1. gaseous GeH3(SiMe3), name: (trimethylsilyl)germane: G0W0@ωB97X-D3(BJ)//ωB97X-D3(BJ) BE of occupied level 1 (levels counted from the highest, degeneracies grouped) 9.7 eV, BE of occupied level 2 (levels counted from the highest, degeneracies grouped) 11.1 eV, BE of occupied level 3 (levels counted from the highest, degeneracies grouped) 11.9 eV, BE of occupied level 4 (levels counted from the highest, degeneracies grouped) 13.7 eV, BE of occupied level 5 (levels counted from the highest, degeneracies grouped) 14.0 eV, BE of occupied level 6 (levels counted from the highest, degeneracies grouped) 14.6 eV
2. gaseous SbO2F, name: fluorodioxoantimony: G0W0@ωB97X-D3(BJ)//ωB97X-D3(BJ) BE of occupied level 1 (levels counted from the highest, degeneracies grouped) 12.1 eV
3. gaseous Co(vtms)(CO)(NO), name: carbonyl(nitrosyl)(vinyltrimethylsilane)cobalt: G0W0@ωB97X-D3(BJ)//ωB97X-D3(BJ) (remark: not checked against measurements; spin-contaminated) BE of occupied level 1 (levels counted from the highest, degeneracies grouped) 8.0 eV, BE of occupied level 2 (levels counted from the highest, degeneracies grouped) 8.0 eV, BE of occupied level 3 (levels counted from the highest, degeneracies grouped) 8.3 eV, BE of occupied level 4 (levels counted from the highest, degeneracies grouped) 8.8 eV, BE of occupied level 5 (levels counted from the highest, degeneracies grouped) 8.9 eV, BE of occupied level 6 (levels counted from the highest, degeneracies grouped) 9.1 eV
4. gaseous B(O)H, name: hydridooxoboron: G0W0@ωB97X-D3(BJ)//ωB97X-D3(BJ) BE of occupied level 1 (levels counted from the highest, degeneracies grouped) 13.6 eV, BE of occupied level 2 (levels counted from the highest, degeneracies grouped) 15.2 eV, BE of occupied level 3 (levels counted from the highest, degeneracies grouped) 17.5 eV
5. gaseous Ga(NMe3), name: (trimethylamine)gallium: G0W0@ωB97X-D3(BJ)//ωB97X-D3(BJ) (remark: not checked against measurements) BE of occupied level 1 (levels counted from the highest, degeneracies grouped) 4.8 eV, BE of occupied level 2 (levels counted from the highest, degeneracies grouped) 8.6 eV, BE of occupied level 3 (levels counted from the highest, degeneracies grouped) 9.1 eV, BE of occupied level 4 (levels counted from the highest, degeneracies grouped) 11.2 eV, BE of occupied level 5 (levels counted from the highest, degeneracies grouped) 11.7 eV, BE of occupied level 6 (levels counted from the highest, degeneracies grouped) 13.6 eV
6. gaseous ZrMe2, name: dimethylzirconium: G0W0@ωB97X-D3(BJ)//ωB97X-D3(BJ) (remark: not checked against measurements; a ground state's spin is unsure) BE of occupied level 1 (levels counted from the highest, degeneracies grouped) 6.5 eV, BE of occupied level 2 (levels counted from the highest, degeneracies grouped) 6.5 eV, BE of occupied level 3 (levels counted from the highest, degeneracies grouped) 9.2 eV, BE of occupied level 4 (levels counted from the highest, degeneracies grouped) 9.7 eV, BE of occupied level 5 (levels counted from the highest, degeneracies grouped) 13.5 eV, BE of occupied level 6 (levels counted from the highest, degeneracies grouped) 21.2 eV
7. gaseous RhH(PF3)2, name: hydridobis(trifluorophosphine)rhodium: G0W0@ωB97X-D3(BJ)//ωB97X-D3(BJ) (remark: not checked against measurements) BE of occupied level 1 (levels counted from the highest, degeneracies grouped) 8.7 eV, BE of occupied level 2 (levels counted from the highest, degeneracies grouped) 9.1 eV, BE of occupied level 3 (levels counted from the highest, degeneracies grouped) 9.3 eV, BE of occupied level 4 (levels counted from the highest, degeneracies grouped) 10.3 eV, BE of occupied level 5 (levels counted from the highest, degeneracies grouped) 12.8 eV, BE of occupied level 6 (levels counted from the highest, degeneracies grouped) 12.9 eV
8. gaseous ZrCl3(Me-amd), name: trichloro(N,N'-dimethylacetamidinato)zirconium: G0W0@ωB97X-D3(BJ)//ωB97X-D3(BJ) (remark: not checked against measurements) BE of occupied level 1 (levels counted from the highest, degeneracies grouped) 9.0 eV, BE of occupied level 2 (levels counted from the highest, degeneracies grouped) 10.9 eV, BE of occupied level 3 (levels counted from the highest, degeneracies grouped) 11.0 eV, BE of occupied level 4 (levels counted from the highest, degeneracies grouped) 11.3 eV, BE of occupied level 5 (levels counted from the highest, degeneracies grouped) 11.7 eV, BE of occupied level 6 (levels counted from the highest, degeneracies grouped) 11.9 eV
9. gaseous RhCp(vtms), name: (cyclopentadienyl)(vinyltrimethylsilane)rhodium: G0W0@ωB97X-D3(BJ)//ωB97X-D3(BJ) (remark: not checked against measurements) BE of occupied level 1 (levels counted from the highest, degeneracies grouped) 6.6 eV, BE of occupied level 2 (levels counted from the highest, degeneracies grouped) 7.7 eV, BE of occupied level 3 (levels counted from the highest, degeneracies grouped) 8.3 eV, BE of occupied level 4 (levels counted from the highest, degeneracies grouped) 9.1 eV, BE of occupied level 5 (levels counted from the highest, degeneracies grouped) 9.8 eV, BE of occupied level 6 (levels counted from the highest, degeneracies grouped) 10.3 eV
10. gaseous TiCl2Br2, name: dibromodichlorotitanium: G0W0@ωB97X-D3(BJ)//ωB97X-D3(BJ) (remark: not checked against measurements) BE of occupied level 1 (levels counted from the highest, degeneracies grouped) 11.1 eV, BE of occupied level 2 (levels counted from the highest, degeneracies grouped) 11.4 eV, BE of occupied level 3 (levels counted from the highest, degeneracies grouped) 12.1 eV, BE of occupied level 4 (levels counted from the highest, degeneracies grouped) 12.4 eV, BE of occupied level 5 (levels counted from the highest, degeneracies grouped) 12.6 eV, BE of occupied level 6 (levels counted from the highest, degeneracies grouped) 12.8 eV
11. gaseous In(OH2), name: aquaindium: G0W0@ωB97X-D3(BJ)//ωB97X-D3(BJ) (remark: not checked against measurements) BE of occupied level 1 (levels counted from the highest, degeneracies grouped) 4.9 eV, BE of occupied level 2 (levels counted from the highest, degeneracies grouped) 9.7 eV, BE of occupied level 3 (levels counted from the highest, degeneracies grouped) 10.5 eV, BE of occupied level 4 (levels counted from the highest, degeneracies grouped) 13.6 eV, BE of occupied level 5 (levels counted from the highest, degeneracies grouped) 15.9 eV, BE of occupied level 6 (levels counted from the highest, degeneracies grouped) 19.9 eV
12. gaseous SiClBrI2, name: bromochlorodiiodosilane: G0W0@ωB97X-D3(BJ)//ωB97X-D3(BJ) BE of occupied level 1 (levels counted from the highest, degeneracies grouped) 9.9 eV, BE of occupied level 2 (levels counted from the highest, degeneracies grouped) 10.2 eV, BE of occupied level 3 (levels counted from the highest, degeneracies grouped) 10.4 eV, BE of occupied level 4 (levels counted from the highest, degeneracies grouped) 10.8 eV, BE of occupied level 5 (levels counted from the highest, degeneracies grouped) 11.1 eV, BE of occupied level 6 (levels counted from the highest, degeneracies grouped) 11.5 eV
13. gaseous IrCp(PF3), name: (cyclopentadienyl)(trifluorophosphine)iridium: G0W0@ωB97X-D3(BJ)//ωB97X-D3(BJ) (remark: not checked against measurements; a ground state's spin is unsure) BE of occupied level 1 (levels counted from the highest, degeneracies grouped) 7.3 eV, BE of occupied level 2 (levels counted from the highest, degeneracies grouped) 7.5 eV, BE of occupied level 3 (levels counted from the highest, degeneracies grouped) 8.1 eV, BE of occupied level 4 (levels counted from the highest, degeneracies grouped) 8.6 eV, BE of occupied level 5 (levels counted from the highest, degeneracies grouped) 8.8 eV, BE of occupied level 6 (levels counted from the highest, degeneracies grouped) 9.2 eV
14. gaseous CuI2, name: copper diiodide: G0W0@ωB97X-D3(BJ)//ωB97X-D3(BJ) (remark: not checked against measurements) BE of occupied level 1 (levels counted from the highest, degeneracies grouped) 9.3 eV, BE of occupied level 2 (levels counted from the highest, degeneracies grouped) 9.5 eV, BE of occupied level 3 (levels counted from the highest, degeneracies grouped) 9.7 eV, BE of occupied level 4 (levels counted from the highest, degeneracies grouped) 10.0 eV, BE of occupied level 5 (levels counted from the highest, degeneracies grouped) 10.2 eV, BE of occupied level 6 (levels counted from the highest, degeneracies grouped) 10.5 eV
15. gaseous GaMe2Ph, name: dimethyl(phenyl)gallium: G0W0@ωB97X-D3(BJ)//ωB97X-D3(BJ) BE of occupied level 1 (levels counted from the highest, degeneracies grouped) 9.1 eV
16. gaseous Ge(OH)2, name: dihydroxogermanium: G0W0@ωB97X-D3(BJ)//ωB97X-D3(BJ) BE of occupied level 1 (levels counted from the highest, degeneracies grouped) 10.3 eV, BE of occupied level 2 (levels counted from the highest, degeneracies grouped) 11.7 eV, BE of occupied level 3 (levels counted from the highest, degeneracies grouped) 12.7 eV, BE of occupied level 4 (levels counted from the highest, degeneracies grouped) 12.8 eV, BE of occupied level 5 (levels counted from the highest, degeneracies grouped) 14.2 eV, BE of occupied level 6 (levels counted from the highest, degeneracies grouped) 16.9 eV
17. gaseous AgO, name: silver monoxide: G0W0@ωB97X-D3(BJ)//ωB97X-D3(BJ) (remark: not checked against measurements) BE of occupied level 1 (levels counted from the highest, degeneracies grouped) 9.1 eV, BE of occupied level 2 (levels counted from the highest, degeneracies grouped) 9.3 eV, BE of occupied level 3 (levels counted from the highest, degeneracies grouped) 10.0 eV, BE of occupied level 4 (levels counted from the highest, degeneracies grouped) 11.5 eV, BE of occupied level 5 (levels counted from the highest, degeneracies grouped) 13.2 eV, BE of occupied level 6 (levels counted from the highest, degeneracies grouped) 13.7 eV
18. gaseous Sn(tBu)(NMe2)3, name: (tert-butyl)tris(dimethylamido)tin: G0W0@ωB97X-D3(BJ)//ωB97X-D3(BJ) BE of occupied level 1 (levels counted from the highest, degeneracies grouped) 7.7 eV
19. gaseous MoCl5(thf), name: pentachloro(tetrahydrofuran)molybdenum: G0W0@ωB97X-D3(BJ)//ωB97X-D3(BJ) (remark: not checked against measurements) BE of occupied level 1 (levels counted from the highest, degeneracies grouped) 9.0 eV, BE of occupied level 2 (levels counted from the highest, degeneracies grouped) 10.4 eV, BE of occupied level 3 (levels counted from the highest, degeneracies grouped) 10.8 eV, BE of occupied level 4 (levels counted from the highest, degeneracies grouped) 10.9 eV, BE of occupied level 5 (levels counted from the highest, degeneracies grouped) 11.0 eV, BE of occupied level 6 (levels counted from the highest, degeneracies grouped) 11.2 eV
20. gaseous ZrCpH, name: (cyclopentadienyl)hydridozirconium: G0W0@ωB97X-D3(BJ)//ωB97X-D3(BJ) (remark: not checked against measurements) BE of occupied level 1 (levels counted from the highest, degeneracies grouped) 6.2 eV, BE of occupied level 2 (levels counted from the highest, degeneracies grouped) 6.6 eV, BE of occupied level 3 (levels counted from the highest, degeneracies grouped) 9.1 eV, BE of occupied level 4 (levels counted from the highest, degeneracies grouped) 9.2 eV, BE of occupied level 5 (levels counted from the highest, degeneracies grouped) 9.4 eV, BE of occupied level 6 (levels counted from the highest, degeneracies grouped) 9.6 eV
21. gaseous SnH3(CF3), name: trihydrido(trifluoromethyl)tin: G0W0@ωB97X-D3(BJ)//ωB97X-D3(BJ) BE of occupied level 1 (levels counted from the highest, degeneracies grouped) 11.6 eV
22. gaseous CoHF, name: fluorohydridocobalt: G0W0@ωB97X-D3(BJ)//ωB97X-D3(BJ) (remark: not checked against measurements) BE of occupied level 1 (levels counted from the highest, degeneracies grouped) 11.5 eV, BE of occupied level 2 (levels counted from the highest, degeneracies grouped) 11.7 eV, BE of occupied level 3 (levels counted from the highest, degeneracies grouped) 11.8 eV, BE of occupied level 4 (levels counted from the highest, degeneracies grouped) 13.2 eV, BE of occupied level 5 (levels counted from the highest, degeneracies grouped) 14.0 eV, BE of occupied level 6 (levels counted from the highest, degeneracies grouped) 14.5 eV
23. gaseous GeH2(thf), name: dihydrido(tetrahydrofuran)germanium: G0W0@ωB97X-D3(BJ)//ωB97X-D3(BJ) BE of occupied level 1 (levels counted from the highest, degeneracies grouped) 7.9 eV, BE of occupied level 2 (levels counted from the highest, degeneracies grouped) 10.3 eV, BE of occupied level 3 (levels counted from the highest, degeneracies grouped) 11.4 eV, BE of occupied level 4 (levels counted from the highest, degeneracies grouped) 12.7 eV, BE of occupied level 5 (levels counted from the highest, degeneracies grouped) 12.9 eV, BE of occupied level 6 (levels counted from the highest, degeneracies grouped) 13.3 eV
24. gaseous GeCl4(NH3), name: amminetetrachlorogermanium: G0W0@ωB97X-D3(BJ)//ωB97X-D3(BJ) BE of occupied level 1 (levels counted from the highest, degeneracies grouped) 11.0 eV, BE of occupied level 2 (levels counted from the highest, degeneracies grouped) 11.6 eV, BE of occupied level 3 (levels counted from the highest, degeneracies grouped) 11.9 eV, BE of occupied level 4 (levels counted from the highest, degeneracies grouped) 11.9 eV, BE of occupied level 5 (levels counted from the highest, degeneracies grouped) 12.4 eV, BE of occupied level 6 (levels counted from the highest, degeneracies grouped) 14.3 eV